Simulation summary

compound & symmetry & method & energy of formation [eV per atom] & measured \\
\hline
SnZnBaSe4 & I222 & DFT-r2SCAN & -1.14 & - \\
copper(I) ferrite & P3_221 & DFT-HSE06 & -1.17 & CuFeO2 (α): formation enthalpy = -513 kJ/mol (298 K) \\
Fe2ScSbS5 & P21/m & r²SCAN+rVV10 & -0.75 & - \\
CrVGe2 & Pnma & DFT-r2SCAN & -0.13 & - \\